| crystal | symmetry | system | functional | remark | result |
|---|---|---|---|---|---|
| (100) Hf₄TiC₅ surface | C2/m, #12 | 9.3 Å film | GGA-PBEsol | - | surface energy 4.30 J/m2 |
| NiP2O6 | P-31m | (11-20) surface, 6.7 Å film | GGA-PBEsol | not the ground state | mean distance to the nearest neighbour 1.662 Å; distance between the film's outermost nuclei 6.619 Å; shortest distance between two atoms 1.557 Å |